Simulation summary

crystal & space group & system & method & remark & lowest principal value of the migration dipole tensor, P$_{saddle}$ − ⟨P$_{ground}$⟩ with the ground state averaged over its orientations (positive when it dilates the lattice) [eV] & ΔP$_{2}$ (ΔP$_{1}$ ≤ ΔP$_{2}$ ≤ ΔP$_{3}$), principal values of the saddle-point elastic dipole minus the orientation-averaged ground-state dipole, positive = expansive [eV] & largest principal value of the saddle-point elastic dipole tensor relative to the orientationally averaged ground-state dipole tensor (positive for lattice expansion) [eV] \\
\hline
rhombohedral LaAlO$_{3}$ & - & migration of the Cl$_{O}$–V$_{O}$ pair, path: the lowest for long-range travel, charge +3 & HSE & rough, as the host's stress is far from linear; the pair may not be bound; a rival form or path lies close; an unconfirmed saddle; not checked against measurements & -9.4 & 6.5 & 11.5 \\
cubic Y$_{2}$O$_{3}$ & Ia-3, #206 & interstitial manganese (Mn$_{i}$) diffusion, path: the lowest for long-range travel, charge +3 & HSE & depends on the cell's size; a rival form or path lies close; the supercell may bias an open shell's anisotropy; not checked against measurements & -17.2 & -2.0 & 7.8 \\
theta-Al2O3 & C2/m & Au migration by the interstitial mechanism, path: the lowest for long-range travel along one line, charge +1 & GGA-PBEsol & a rival form or path lies close; not checked against measurements & -3.6 & 2.1 & 7.3 \\
Nb & - & migration of the Pd$_{Nb}$–V$_{Nb}$ pair, path: the lowest for long-range travel & GGA-PBEsol & an unconfirmed saddle; this method missed its lab check & -3.4 & 3.5 & 3.5 \\
alpha-CaF$_{2}$ & - & interstitial zinc (Zn$_{i}$) diffusion, path: the lowest for long-range travel, charge 0 & GGA-PBEsol & an unconfirmed saddle; not checked against measurements & -3.5 & 2.6 & 3.5 \\
α-quartz GeO$_{2}$ & - & interstitial titanium (Ti$_{i}$) diffusion, path: the lowest for long-range travel, charge +2 & GGA-PBEsol & not checked against measurements & -8.3 & -4.4 & 2.4 \\
GaP & - & interstitial hafnium (Hf$_{i}$) diffusion, path: the lowest for long-range travel, charge +4 & r²SCAN & not checked against measurements & -7.7 & 5.2 & 5.2 \\
InP & - & migration of the Sc$_{In}$–V$_{In}$ pair, path: the lowest for long-range travel, charge -3 & HSE & a rival form or path lies close; the same calculation in r2SCAN missed its lab check & -4.9 & 0.0 & 3.7 \\
ZrSiO$_{4}$ & I4$_{1}$/amd, #141 & interstitial platinum (Pt$_{i}$) diffusion, path: the lowest for long-range travel along one line, charge 0 & HSE & a rival form or path lies close; not checked against measurements & -0.1 & 0.8 & 6.1 \\
bcc Ta & - & migration of the In$_{Ta}$–V$_{Ta}$ pair, path: the lowest for long-range travel & RPBE & a rival form or path lies close; the same calculation in PBEsol missed its lab check & -3.4 & 2.3 & 2.4 \\
HfSiO4 & I41/amd & Au migration by the interstitial mechanism, path: the lowest for long-range travel along one line, charge +1 & HSE & not checked against measurements & -2.5 & -1.3 & 2.5 \\
Au & - & interstitial carbon (C$_{i}$) diffusion, path: the lowest for long-range travel & GGA-PBEsol & this method missed its lab check & -4.4 & 1.3 & 1.3 \\
rutile SnO$_{2}$ & P4$_{2}$/mnm, #136 & interstitial calcium (Ca$_{i}$) diffusion, path: the lowest for long-range travel along one line, charge +2 & r²SCAN & not checked against measurements & -2.9 & 0.7 & 0.7 \\
Ag & - & migration of the Cr$_{Ag}$–V$_{Ag}$ pair, path: the lowest for long-range travel & GGA-PBEsol & a rival form or path lies close; this method missed its lab check & -0.3 & 0.7 & 5.9 \\
rock-salt ZrN & Fm-3m & Pd migration by the vacancy mechanism, path: the lowest for long-range travel, on Zr's site, paired with a vacancy of Zr & GGA-PBEsol & a rival form or path lies close; not checked against measurements & -3.3 & 6.3 & 17.4 \\
hexagonal La2O3 & P-3m1 & Co migration by the interstitial mechanism, path: the lowest for long-range travel within one plane, charge +1 & HSE & the supercell may bias an open shell's anisotropy; not checked against measurements & 6.5 & 8.9 & 15.7 \\
zinc-blende ZnS & F-43m & Na migration by the interstitial mechanism, path: the lowest for long-range travel, charge +1 & GGA-PBEsol & not checked against measurements & -1.8 & 3.6 & 9.3 \\
rock-salt TaC & Fm-3m & Nb migration by the vacancy mechanism, path: the lowest for long-range travel, on Ta's site, paired with a vacancy of Ta & GGA-PBEsol & a rival form or path lies close; not checked against measurements & -2.7 & 10.0 & 35.8 \\